Computed values

r²SCAN+rVV10 run on Hf3Ta3CoTe2 in P-62m finished: E_form = -0.3 eV per atom
DFT (r2SCAN) run on GaInS2 in P6_3mc, hexagonal finished: E_form = -0.7 eV per atom
DFT (PBE) run on BrCY in C2/m, monoclinic finished: E_form = -1.1 eV per atom
DFT (r2SCAN) run on Ba7C3F8N6 in C2/m, monoclinic finished: E_form = -2.5 eV per atom